Computed values

Calculations on Ru5InAl4 [P4/mmm] with r²SCAN+rVV10 (remark: doubtful: it includes the strain energy of another functional's geometry) yield a formation energy from the elements of -0.5 eV atom⁻¹.
Calculations on tetragonal Mn₃Ni [I4/mmm] with PET-OMat-S (machine-learned potential) yield a formation energy from the elements of 0.0 eV atom⁻¹.